crystal	space group	functional	maximum site-projected spin moment [μB]
Cd1 Ni8 O16 Zn3	P-4m2	r²SCAN	1.130